DFT results

At the B3LYP-D4/C-PCM with no outer waters level, the aqueous [Zn(C6H4NO2)(H2O)4]⁺ ion (octahedral, singlet, ligand bound by 1 carboxyl O and 1 ring N; ligand, in any protonation state: picolinate) shows a Zn–O(carboxyl) bond length of 2.076 Å, a bond length d(Zn–N) to the ligand's ring donor atom of 2.099 Å, a shortest zinc–water bond length of 2.129 Å and a greatest zinc–oxygen bond length to an aqua ligand of 2.181 Å. At the B3LYP-D4/C-PCM with no outer waters level, [Zn(C4H4O5)(H2O)5] dissolved in water (octahedral, singlet, ligand bound by 1 carboxyl O, protonated at alcohol O; ligand, in any protonation state: L-malate) shows a Zn–O(carboxyl) bond length of 2.059 Å, a shortest zinc–water bond length of 2.120 Å and a greatest zinc–oxygen bond length to an aqua ligand of 2.155 Å. According to B3LYP-D4/C-PCM with no outer waters, [Zn(C2H3O2)2(H2O)4] dissolved in water (octahedral, singlet, ligand bound by 2 carboxyl O; ligand, in any protonation state: acetate) has a Zn–O(carboxyl) bond length of 2.061 Å, a shortest zinc–water bond length of 2.149 Å and a greatest zinc–oxygen bond length to an aqua ligand of 2.195 Å.